## ZrMoS$_4$ (space group Cm)
vdW-DF3-opt1 results
density of states within about 0.2 eV of the Fermi level: 0.585 states/eV per atom

## Ba$_2$YAlO$_5$ (space group Imma), using the Ba$_2$InAlO$_5$ cell parameters
r2SCAN results
lowest optical phonon at the zone centre (negative if imaginary): -65.18 cm⁻¹